Simulation summary

Compound  Space group  Functional  Remark  Mixing energy relative to LiO and NaO in the C2/m structure [meV/atom]
Na5LiO6  Cm  DFT (LDA)  doubtful: it includes the strain energy of another functional's geometry  15.54